DFT results

| Crystal | Symmetry | Functional | Remark | ΔE$_{mix}$ vs. C222 Ti$_2$WGe$_6$ and C222 Ti$_2$WSi$_6$ [meV/atom] |
|---|---|---|---|---|
| Ti$_2$WSi$_5$Ge | C2, monoclinic | LAK | doubtful: it includes the strain energy of another functional's geometry | 17.18 |